Simulation summary

We ran rev-vdW-DF2 on the reaction Ta(CH3)(NH2)Cl2* → Ta(NH2)Cl2* + CH3* on N-terminated ε-TaN(10-11) (remark: the barrier may be too low, as DFT didn't follow the whole path) and found that its Ta-C separation at the saddle point for the dissociating bond is 3.04 Å, its transition-state imaginary-mode wavenumber with immobile slab atoms, sign dropped is 113 cm⁻¹, its net Bader charge of the adsorbate at the transition state is -0.41 e and its zero-point energy correction to the forward activation energy is -0.03 eV.